DFT-LDA run on perovskite BaZrO3 containing 1 Ba vacancy and 2 interstitial H per 8 formula units, lowest-total-energy arrangement found, relaxed lattice and positions, Pmm2, c ≥ b ≥ a in pseudocubic axes (remark: not checked against measurements; includes local shifts around the defects) finished: average polar displacement of Zr along a = 0.000 Å, mean polar displacement Δ_Zr along b = 0.062 Å, mean Zr polar displacement along the c axis = 0.000 Å, polarization estimated from nominal ionic charges = 8.4 μC/cm²
r²SCAN+rVV10 run on perovskite SrZrO3 with 1 Bi for Sr and 1 Na for Sr in 8 formula units, lowest arrangement found, stress-free, space group P1, pseudocubic axes a ≤ b ≤ c (remark: not checked against measurements; functionals give different space groups; includes local shifts around the defects) finished: average polar displacement of Zr along a = 0.024 Å, mean polar displacement Δ_Zr along b = 0.017 Å, mean Zr polar displacement along the c axis = 0.025 Å